| compound | symmetry | case | method | remark | mean transverse strain [%] |
|---|---|---|---|---|---|
| Sn2TiS5Se | P3m1 | under uniaxial strain of +0.75% in the [0001] direction | PBE+D3(BJ) | - | -0.060 |
| ordered Sn0.25Si0.25Ge0.5 | P3m1 | under uniaxial strain of +1.2% in the [1-100] direction | PBE | - | -0.247 |
| ZnHgCdTe3 | P3m1 | under uniaxial strain of -0.8% in the [11-20] direction | PBE | - | 0.260 |
| Al4CuRu | I422 | under uniaxial strain of +1% in the [110] direction | PBE | - | -0.288 |
| Sr3MgPtO6 | R-3c | -0.8% uniaxial strain along [1-100] | PBE | - | 0.206 |
| NiIr11 | P-6m2 | under uniaxial strain of -1.2% in the [1-100] direction | PBE | - | 0.309 |
| Sn3ZrS8 | R-3m | under uniaxial strain of -3% in the [0001] direction | PBE | - | 0.613 |
| ordered Mg1.5Zn0.5SnO4 | R-3m | under uniaxial strain of -0.8% in the [0001] direction | PBEsol | - | 0.209 |
| ScCu2GaO4 | P-3m1 | -0.8% uniaxial strain along [0001] | PBEsol | - | 0.302 |
| ordered HgSe0.5Te0.5 | P3m1 | under uniaxial strain of +2% in the [11-20] direction | PBEsol | - | -0.747 |
| ordered InTe0.125S0.375Se0.5 | P3m1 | under uniaxial strain of -2% in the [1-100] direction | r²SCAN+D3(BJ) | - | 0.543 |
| Ge2Sc2Te5 | P-3m1 | under uniaxial strain of -0.75% in the [0001] direction | rev-vdW-DF2 | - | 0.148 |
| Ba2F2ClI | P4mm | under uniaxial strain of +0.5% in the [110] direction | PBEsol | - | -0.172 |
| TiReSi | P-62m | +3% uniaxial strain along [0001] | PBE | - | -0.717 |
| CrMoB4 | P6/mmm | under uniaxial strain of +1.5% in the [1-100] direction | PBE | - | -0.368 |
| Al2LuLaO6 | R32 | under uniaxial strain of +1% in the [0001] direction | PBEsol | - | -0.182 |
| In2Ga5P7 | R3m | +1.5% uniaxial strain along [1-100] | PBEsol | - | -0.354 |
| TiSiO4 | P-6m2 | under uniaxial strain of +2% in the [1-100] direction | LDA | - | -0.800 |
| FeSr2O3Cl | P4/nmm | under uniaxial strain of -1.5% in the [110] direction | PBEsol | - | 0.448 |
| ordered HgS0.5Te0.5 | R3m | under uniaxial strain of +1.5% in the [11-20] direction | LDA | - | -0.563 |
| MnLa2Ba2O6 | I4/mmm | under uniaxial strain of -1.5% in the [110] direction | PBEsol | - | 0.555 |
| Ruddlesden–Popper Nb2SrLi2O7 | I4/mmm | under uniaxial strain of +1.5% in the [001] direction | PBE | - | -0.239 |
| TiSiC2 | R3m | under uniaxial strain of +0.8% in the [11-20] direction | PBEsol | - | -0.194 |
| TaFeBa2O6 | P4/mmm | under uniaxial strain of -4.5% in the [110] direction | r2SCAN | not the ground state | 1.500 |